First-principles data

Formula & System & Method & Remark & Core-level O 1s binding-energy shift (relative to its element's mean in the defect-free film) [eV] \\
\hline
low-density amorphous InGaZnO$_{4}$ (5.53 g/cm³) & O atom (neighbours Zn at 1.98 Å (which has 4 O), Zn at 1.99 Å (4 O), In at 2.08 Å (5 O), In at 2.38 Å (4 O); 3.69 Å from the defect) at an O vacancy holding one H (charge -1; as H on metal; the missing O was bonded to 3 In and 1 Zn; nearest metals In at 1.7 Å, Zn at 2.0 Å, In at 2.5 Å, In at 2.7 Å and In at 2.8 Å) & HSE06 ΔSCF on r²SCAN geometries & not checked against measurements; a learned potential made the glass; it may ionize in a larger cell; metals trap two of the electrons, and in HSE06 such forms are almost never as stable as charge +1; without the cell's charged background, about 0.2 eV higher per unit of positive charge & -0.63 \\